crystal  symmetry  case  functional  result
PdCu2Sn4  R-3m  -  r2SCAN+rVV10  DOS within ~0.2 eV of E_F 0.343 states/eV per atom
HfZr3Pd2  P4mm  at 8 GPa  r2SCAN+SOC  DOS within ~0.2 eV of E_F 0.597 states/eV per atom
SrMg2Sn2  I4/mmm  +2.4% uniaxial strain along [110]  LAK  DOS within ~0.2 eV of E_F 0.283 states/eV per atom; elastic strain energy 2.004 meV atom⁻¹; uniaxial tensile stress (negative in compression) 0.950 GPa
fcc Ca  -  -  SCAN  DOS within ~0.2 eV of E_F 1.161 states/eV per atom; Fermi velocity averaged over the Fermi surface 4.432 10⁵ m/s; orientationally averaged unscreened plasma frequency 4.618 eV; direction-averaged ρλ 12.73 10⁻¹⁶ Ω m²